* polar orthorhombic (Pca21) HfO2 with Y on 12.5% of the cation sites and compensating vacancies on 3.12% of the O sites, with the dopants filling adjacent cation planes in turn, normal to the polar phase's c axis, stress-free, Hf28Y4O62 cell: HSE (remark: not checked against measurements; a more distorted form of the stress-free polar phase is lower) mean optical permittivity 4.30
* tetragonal P42/nmc Hf0.5Zr0.5O2 with Gd substituting 12.5% of the cation sites and charge-compensating vacancies on 3.12% of the O sites, 0 GPa, Hf14Zr14Gd4O62 quasirandom supercell, single configuration: HSE (remark: not checked against measurements; the tetragonal cell is distorted, and is tetragonal only on average; nearer to cubic than to tetragonal) mean optical permittivity 4.50
* polar orthorhombic (Pca21) Hf0.75Zr0.25O2, 0 GPa, Hf24Zr8O64 quasirandom supercell, single configuration: r²SCAN (remark: not checked against measurements) mean optical permittivity 4.79
* tetragonal P42/nmc ZrO2 with Sb substituting 12.5% of the cation sites and charge-compensating vacancies on 3.12% of the O sites, 0 GPa, Zr28Sb4O62 quasirandom supercell, single configuration: LDA (remark: not checked against measurements; the tetragonal cell is distorted, and is tetragonal only on average) mean optical permittivity 5.80
* monoclinic (P21/c) ZrO2 with S on 3.12% of the anion sites, stress-free, Zr32O62S2 cell: LDA (remark: not checked against measurements) mean optical permittivity 5.61
* Ge-doped t-ZrO2 (P42/nmc) at 12.5% of cation sites, with dopants filling successive neighbouring cation planes perpendicular to the polar-phase b axis, unstrained Zr28Ge4O64 supercell: r2SCAN+rVV10 (remark: not checked against measurements) mean optical permittivity 5.01
* Sr-Ta co-doped m-ZrO2 (P21/c), 3.12 cat% Sr and 6.25 cat% Ta, 0 GPa, Zr29Ta2SrO64 quasirandom supercell, single configuration: HSE (remark: not checked against measurements) mean optical permittivity 4.52
* La,F-codoped polar orthorhombic Hf0.5Zr0.5O2 (Pca2₁) with La on 3.12% of cation sites and F on 1.56% of anion sites, 0 GPa, Zr16Hf15LaO63F quasirandom supercell, single configuration: LDA (remark: not checked against measurements) mean optical permittivity 5.29
* Gd-Ta co-doped m-ZrO2 (P21/c), 6.25 cat% Gd and 6.25 cat% Ta, 0 GPa, Zr28Gd2Ta2O64 quasirandom supercell, single configuration: r²SCAN (remark: not checked against measurements) mean optical permittivity 4.86
* Pca2_1 ZrO2:(Gd,Sc) with 6.25% Gd and 6.25% Sc on the cation sublattice and 3.12% charge-compensating V_O on the O sublattice, 0 GPa, Zr28Gd2Sc2O62 quasirandom supercell, single configuration: r²SCAN (remark: not checked against measurements; a more distorted form of the stress-free polar phase is lower) mean optical permittivity 4.90
* tetragonal ZrO2:Ti (P42/nmc, Ti at 6.25% of cations), lattice-matched to the polar phase's (111) plane under -2% biaxial strain, own minimum-energy orientation, cation disorder from a single Zr30Ti2O64 SQS: r2SCAN+rVV10 (remark: not checked against measurements) mean optical permittivity 5.13
* tetragonal HfO2:Ti (P42/nmc, Ti at 9.38% of cations), 0 GPa, Hf29Ti3O64 quasirandom supercell, single configuration: HSE (remark: not checked against measurements; the tetragonal cell is distorted, and is tetragonal only on average; the cell is held, and may deform if free) mean optical permittivity 4.51
* tetragonal P42/nmc Hf0.5Zr0.5O2 with Er substituting 12.5% of the cation sites and charge-compensating vacancies on 3.12% of the O sites, 0 GPa, Hf14Zr14Er4O62 quasirandom supercell, single configuration: r2SCAN+rVV10 (remark: not checked against measurements) mean optical permittivity 4.81
* polar orthorhombic (Pca21) Hf0.5Zr0.5O2 with Ge on 3.12% of the cation sites and Ti on 3.12% of the cation sites, stress-free, one quasi-random Hf15Zr15GeTiO64 cell: GGA-PBEsol (remark: not checked against measurements) mean optical permittivity 5.38
* polar orthorhombic (Pca21) ZrO2 with Sc on 6.25% of the cation sites and Mo on 3.12% of the cation sites, 0 GPa, Zr29Sc2MoO64 quasirandom supercell, single configuration: r²SCAN (remark: not checked against measurements) mean optical permittivity 5.12
* polar orthorhombic (Pca21) ZrO2 with N on 3.12% of the anion sites and F on 3.12% of the anion sites, unstrained Zr32O60N2F2 supercell: LDA (remark: not checked against measurements) mean optical permittivity 5.53